TiWO5 (space group Pnma, #62) by r²SCANh -> theoretical energy band gap 3.6 eV
As2O3 (diarsenic trioxide) (space group Pccn, #56) by HSE06 hybrid DFT -> theoretical energy band gap 3.9 eV; vs lab value: As2O3 (monoclinic, P21/c): band gap 4.0 eV
Ba4Zn5As4O3 (space group Pmna, #53) by HSE06 hybrid DFT -> theoretical energy band gap 0.9 eV
Co2RuO6 (space group R-3, #148) by HSE06 hybrid DFT -> theoretical energy band gap 2.2 eV